Task: estimate the HISS result for yttrium disilicide in P6/mmm (uniaxially strained by +1.2% along [1-100]) (remark: without LO-TO splitting).
Answer: ω_max(Γ) 458 cm^-1

Task: estimate the BLYP result for AuGeAs2 in C2/m (at 10 GPa) (remark: without LO-TO splitting).
Answer: ω_max(Γ) 235 cm^-1